First-principles data

Formula  Space group  System  Method  Remark  Result
BaTiN2  P4/nmm  -  LDA  doubtful  effective mass of electrons 0.20 mₑ
Ni<sub>2</sub>AgZn  P4/mmm  at 6 GPa  vdW-DF2  -  density of states within about 0.2 eV of the Fermi energy 0.385 states/eV per atom; mean Fermi velocity ⟨v<sub>F</sub>⟩ 4.804 10⁵ m/s
BeZn<sub>4</sub>S<sub>4</sub>Se  R3m  -  MS1  -  theoretical E<sub>g</sub> 2.38 eV
AgAlGeO<sub>4</sub>  I-4  -  PET-OMAD-S (machine-learned potential)  -  elastic stiffness constant C<sub>44</sub> 28.76 GPa; isotropic Poisson ratio (VRH) 0.355; polycrystalline P-wave velocity 4.876 km s⁻¹; transverse wave speed c<sub>T</sub> in a polycrystalline solid 2.313 km s⁻¹; Debye temperature Θ<sub>D</sub> from the average sound velocity 320.1 K
LaLuCu2O2Te2  P4mm  -  PBEsol  -  m<sub>h</sub>* (harmonic average over directions) 0.345 mₑ; shear modulus (VRH average) 22.25 GPa; aggregate Young's modulus Y (VRH) 61.12 GPa; elastic stiffness constant C<sub>11</sub> 161.6 GPa; elastic stiffness constant C<sub>12</sub> 48.11 GPa
Ba2SnO4  Fddd  -  PBEsol  doubtful  m<sub>h</sub>* (harmonic average over directions) 1.807 mₑ
Sc6Sn2C  Fm-3m  -  HSE06  doubtful: it includes the strain energy of another functional's geometry  E<sub>f</sub> -0.69 eV per atom
AgCuCdSiTe<sub>4</sub>  I-4  -  PET-OMat-S (machine-learned potential)  -  V/N 30.4 Å3/atom